When tetragonal Pd8Tl (I4/mmm, tetragonal) is calculated with SCAN+rVV10, the mean density of states in a window of roughly ±0.2 eV centred on EF is 1.171 states/eV per atom.
When Zr2PbC (P63/mmc) is calculated with r2SCAN, the mean density of states in a window of roughly ±0.2 eV centred on EF is 0.403 states/eV per atom.
We ran v2-sregTM on orthorhombic Au2GaPb2 (Cmc2_1, orthorhombic) and found that its mean density of states in a window of roughly ±0.2 eV centred on EF is 0.309 states/eV per atom.
We ran r2SCAN on orthorhombic LaRhSi2 (Cmcm, orthorhombic) ([010] axis strained by +2%, remaining dimensions unchanged) and found that its mean density of states in a window of roughly ±0.2 eV centred on EF is 0.504 states/eV per atom, its strain-induced change in total energy is 4.611 meV/atom and its uniaxial stress (+ tensile, − compressive) is 3.987 GPa.
When Sc2ZrPd (P4/mmm) is calculated with PBEsol, the mean density of states in a window of roughly ±0.2 eV centred on EF is 1.112 states/eV per atom, the average Fermi velocity is 3.018 10⁵ m/s, the Voigt–Reuss–Hill shear modulus is 42.92 GPa, the VRH Young's modulus is 111.4 GPa, the C11 is 157.9 GPa and the C12 is 62.73 GPa.
When Y3RuSn3Ge2 (P-62m) (+0.75% uniaxial strain along [1-100]) is calculated with PBEsol, the mean density of states in a window of roughly ±0.2 eV centred on EF is 0.529 states/eV per atom, the strain-induced change in total energy is -0.443 meV/atom and the uniaxial stress (+ tensile, − compressive) is -0.547 GPa.
We ran PBEsol on orthorhombic TiMo7 (Cmmm, orthorhombic) ((100)-plane biaxial strain: -1%) and found that its mean density of states in a window of roughly ±0.2 eV centred on EF is 0.689 states/eV per atom, its strain-induced change in total energy is 5.215 meV/atom and its half-trace of the in-plane stress tensor (compression negative) is -4.978 GPa.
When VRuCoSi3 (Pmm2) is calculated with PBEsol, the mean density of states in a window of roughly ±0.2 eV centred on EF is 0.534 states/eV per atom.
We ran MS2 on cubic Y3PbC (Pm-3m, cubic) ((110)-plane biaxial strain: -1.6%) and found that its mean density of states in a window of roughly ±0.2 eV centred on EF is 0.455 states/eV per atom.
We ran PBEsol on ZrTi2N3 (I4/mmm) (-2.25% uniaxial strain along [110]) and found that its mean density of states in a window of roughly ±0.2 eV centred on EF is 0.378 states/eV per atom and its uniaxial stress (+ tensile, − compressive) is -13.79 GPa.
When cubic ZrRu7 (Fm-3m, cubic) is calculated with OFR2, the mean density of states in a window of roughly ±0.2 eV centred on EF is 0.993 states/eV per atom.
When cubic Pt3Al (Pm-3m, cubic) ((110)-plane biaxial strain: -1.6%) is calculated with PBEsol+SOC, the mean density of states in a window of roughly ±0.2 eV centred on EF is 0.642 states/eV per atom and the average Fermi velocity is 3.600 10⁵ m/s.
We ran r2SCAN on Gd2CuO4 (I4/mmm) (-0.8% uniaxial strain along [100]) and found that its mean density of states in a window of roughly ±0.2 eV centred on EF is 0.098 states/eV per atom, its spin polarization near the Fermi level is 8.07 % and its maximum site-projected spin moment is 6.746 Bohr magnetons.
We ran MS2 on cubic Ru3Ge (Pm-3m, cubic) and found that its mean density of states in a window of roughly ±0.2 eV centred on EF is 1.139 states/eV per atom, its average Fermi velocity is 2.807 10⁵ m/s, its spin polarization near the Fermi level is 0.78 % and its maximum site-projected spin moment is 0.786 Bohr magnetons.
We ran TM on hexagonal TaCu5 (P-62m, hexagonal) (uniaxial strain ε = +2% along [0001]) and found that its mean density of states in a window of roughly ±0.2 eV centred on EF is 0.408 states/eV per atom.
When rhombohedral Sc4RhAu2Ga (R-3m, rhombohedral) is calculated with PBEsol, the mean density of states in a window of roughly ±0.2 eV centred on EF is 0.654 states/eV per atom.
We ran optB88-vdW on Sr (Im-3m) (+0.75% biaxial strain in the (111) plane) and found that its mean density of states in a window of roughly ±0.2 eV centred on EF is 1.074 states/eV per atom, its average Fermi velocity is 2.993 10⁵ m/s, its strain-induced change in total energy is 0.588 meV/atom and its half-trace of the in-plane stress tensor (compression negative) is 0.245 GPa.
When cubic FeIr2Ge (Fm-3m, cubic) is calculated with optB88-vdW+SOC, the mean density of states in a window of roughly ±0.2 eV centred on EF is 1.234 states/eV per atom, the maximum site-projected spin moment is 2.837 Bohr magnetons and the magnitude of the largest atomic orbital magnetic moment is 0.047 Bohr magnetons.
We ran MS0 on tetragonal MoCrIr6 (P4/mmm, tetragonal) and found that its mean density of states in a window of roughly ±0.2 eV centred on EF is 0.550 states/eV per atom, its spin polarization near the Fermi level is 35.18 % and its maximum site-projected spin moment is 2.341 Bohr magnetons.
When rhombohedral NaRuBiSbO6 (R3, rhombohedral) is calculated with PBEsol, the mean density of states in a window of roughly ±0.2 eV centred on EF is 0.446 states/eV per atom, the spin polarization near the Fermi level is -96.31 % and the maximum site-projected spin moment is 0.788 Bohr magnetons.
When tetragonal FeV2InN (P4/mmm, tetragonal) (in the unit cell of FeCo2InN) is calculated with PBEsol, the mean density of states in a window of roughly ±0.2 eV centred on EF is 0.892 states/eV per atom, the spin polarization near the Fermi level is -6.80 %, the Voigt–Reuss–Hill shear modulus is 131.4 GPa, the VRH Young's modulus is 346.4 GPa, the C11 is 575.1 GPa and the C12 is 231.8 GPa.
When tetragonal HfTiCoIn (P4mm, tetragonal) (uniaxial strain ε = -1% along [110]) is calculated with SOGGA, the mean density of states in a window of roughly ±0.2 eV centred on EF is 1.149 states/eV per atom, the average Fermi velocity is 2.052 10⁵ m/s, the spin polarization near the Fermi level is 4.67 % and the maximum site-projected spin moment is 0.684 Bohr magnetons.
When tetragonal Ba2Cd2Sb2O (I4/mmm, tetragonal) (in the unit cell of Ba2Sr2Sb2O) is calculated with N12, the mean density of states in a window of roughly ±0.2 eV centred on EF is 0.290 states/eV per atom.
When B19 TiPt (Pmma) (+1% biaxial strain in the (100) plane) is calculated with PBEsol, the mean density of states in a window of roughly ±0.2 eV centred on EF is 1.052 states/eV per atom, the average Fermi velocity is 3.124 10⁵ m/s, the strain-induced change in total energy is 3.069 meV/atom and the half-trace of the in-plane stress tensor (compression negative) is 3.392 GPa.